{"formula": "cubic perovskite ZrBaO₃", "xc": "DD-r2SCANH with spin-orbit coupling", "lowest direct band-to-band transition energy minus band gap in DD-r2SCANH [eV]": 0.23}
{"formula": "PtPbTe", "sg": "P2₁3", "xc": "DFT (PBEsol)", "bulk elastic modulus [GPa]": 96}
{"formula": "AlNbF8", "sg": "P-1", "xc": "optB86b-vdW", "net spin moment [μ_B/atom]": 0.00}
{"formula": "Ta₂Mg₂Ca₂O₉", "sg": "P3̄c1", "xc": "HSE06 hybrid DFT", "V/N [Å3/atom]": 12.1}
{"formula": "VMg₂S₃", "sg": "P3̄m1", "xc": "HSE06 hybrid DFT", "calculated minimum direct energy gap [eV]": 2.80}
{"formula": "Ni8Zn3GeSi12", "sg": "F-43m", "xc": "r2SCAN meta-GGA", "bulk elastic modulus [GPa]": 161}
{"formula": "Tl2GeO3", "sg": "P21/c", "xc": "r2SCAN meta-GGA", "crystallographic density Dx [g/cm^3]": 7.79, "E_hull (compound itself excluded from the hull) [meV per atom]": 26, "cohesive energy per atom [eV per atom]": 4.08}
{"formula": "BeRu₃", "sg": "P6₃/mmc", "case": "(303̄1) surface plane", "xc": "r2SCAN meta-GGA", "surface energy per unit area [J/m2]": 2.47}
{"formula": "Al₇O₉", "sg": "C2/m", "xc": "r2SCAN meta-GGA", "net spin moment [μ_B/atom]": 0.00}
{"formula": "CsNaLu2Te4", "sg": "P63/mmc", "xc": "HSE06 hybrid DFT", "calculated band gap [eV]": 1.91}
{"formula": "Cu₁₂Pd₅As₆", "sg": "P31m", "xc": "r2SCAN meta-GGA", "net spin moment [μ_B/atom]": 0.00}
{"formula": "WTaC₂", "sg": "P6₃/mmc", "case": "(101̄0) surface plane", "xc": "r2SCAN meta-GGA", "vacuum work function [eV]": 4.94}
{"formula": "AgCsTe", "sg": "P4/nmm", "case": "(001) surface plane", "xc": "HSE06, as a correction to r2SCAN+rVV10", "ionization potential from the HSE06 hybrid functional [eV]": 2.03, "hybrid-functional (HSE06) electron affinity at the most stable facet [eV]": 0.27}
{"formula": "GaInZnP₄H₄", "sg": "Pc", "xc": "HSE06 hybrid DFT", "valence band complexity factor Nv*K* from HSE06": 1.2, "mh* in the lightest direction (HSE06) [mₑ]": 0.39, "HSE06 hole effective mass along the heaviest direction [mₑ]": 1.66, "minimum same-k energy spacing between the topmost valence band and the next near the valence band maximum in HSE06 [eV]": 0.06, "assured HSE06 complexity factor for holes": 1.2, "assured DOS mass md* for holes from HSE06 [mₑ]": 0.84}
{"formula": "BeSiB₂P₄", "sg": "I4̄", "case": "(110) surface plane", "xc": "r2SCAN meta-GGA", "remark": "may be polar", "surface energy per unit area [J/m2]": 1.52}
{"formula": "Fe4NiGa", "sg": "C2/m", "xc": "r2SCAN meta-GGA", "G [GPa]": 76, "modulus of elasticity [GPa]": 197}
{"formula": "Ho₂SrTe₄", "sg": "R3̄m", "xc": "r2SCAN+rVV10", "bulk elastic modulus [GPa]": 29}
{"formula": "La₂BC", "sg": "Cmcm", "xc": "r2SCAN meta-GGA", "V/N [Å3/atom]": 21.6}
{"formula": "MgRhSn2", "sg": "C2/m", "xc": "r2SCAN meta-GGA", "calculated band gap [eV]": 0.00}
{"formula": "PbSb2O6-type SrSb₂O₆", "case": "(101̄1) surface plane", "xc": "r2SCAN meta-GGA", "surface energy per unit area [J/m2]": 0.99}
{"formula": "Hf₂ZnO₅", "sg": "Cmcm", "xc": "HSE06 hybrid DFT", "calculated band gap [eV]": 5.73}
{"formula": "CoAl2O4", "sg": "Fd-3m", "experiment": "density 4.44 g/cm³ (spinel, X-ray density)", "xc": "r2SCAN+U+rVV10", "crystallographic density Dx [g/cm^3]": 4.44, "E_hull (compound itself excluded from the hull) [meV per atom]": -46}
{"formula": "m-GaTe", "experiment": "electronic permittivity 6.2", "xc": "r2SCAN meta-GGA", "ε∞ (r2SCAN)": 8.66}
{"formula": "Pt₅RhY₂", "sg": "P3̄m1", "xc": "r2SCAN meta-GGA", "crystallographic density Dx [g/cm^3]": 15.31, "E_hull (compound itself excluded from the hull) [meV per atom]": 22, "cohesive energy per atom [eV per atom]": 6.23, "Fermi-level density of states [per eV per atom]": 0.76}